Simulation summary

orthorhombic silver indium sulfide; G0W0@r2SCAN, before the exciton; computed G0W0 band gap without excitonic effects: 1.66 eV
Ca1 Mg1 O7 Si2 Sr1 [P21]; G0W0@r2SCAN, before the exciton; computed G0W0 band gap without excitonic effects: 7.76 eV
Cl1 N1 Si1 [Pca21]; G0W0@r2SCAN, before the exciton; computed G0W0 band gap without excitonic effects: 8.29 eV
Al2 As2 O7 Sr1 [R32]; G0W0@r2SCAN, before the exciton; computed G0W0 band gap without excitonic effects: 7.14 eV
magnesium pyrosulfate [P-1]; G0W0@r2SCAN, before the exciton; computed G0W0 band gap without excitonic effects: 10.11 eV
Hf1 O6 Si2 [Ibam]; G0W0@r2SCAN, before the exciton; computed G0W0 band gap without excitonic effects: 8.24 eV
brownmillerite-type Sr2In2O5; G0W0@r2SCAN, before the exciton; computed G0W0 band gap without excitonic effects: 2.84 eV
O7 Rb2 Sn3 [Pnma]; G0W0@r2SCAN, before the exciton; computed G0W0 band gap without excitonic effects: 4.05 eV
rosiaite-type strontium metaantimonate; G0W0@r2SCAN, before the exciton; computed G0W0 band gap without excitonic effects: 5.64 eV
F7 K1 O4 Re2 [P2/c]; G0W0@r2SCAN, before the exciton; computed G0W0 band gap without excitonic effects: 6.54 eV
Al1 O6 Y3 [Cmc21]; G0W0@r2SCAN, before the exciton; computed G0W0 band gap without excitonic effects: 6.77 eV
Mg8Cd3SnS12 [P1]; G0W0@r2SCAN, before the exciton; computed G0W0 band gap without excitonic effects: 2.84 eV
SrCeO3 [R-3]; G0W0@r2SCAN, before the exciton; computed G0W0 band gap without excitonic effects: 5.17 eV
Ir3Si5 [P21/c]; G0W0@r2SCAN, before the exciton; computed G0W0 band gap without excitonic effects: 1.33 eV